Calculated properties

With r2SCAN+D4, we obtain for 3C-silicon carbide (F4̄3m) (remark: doubtful: it includes the strain energy of another functional's geometry) a relative energy vs. the P3m1 polymorph of 0.29 meV/atom.

Calculations on tetragonal ordered Sc₀.₈Al₀.₂N (I4/mmm) (at 10 GPa) with DFT (PBE) yield a volume change of -4.428 %.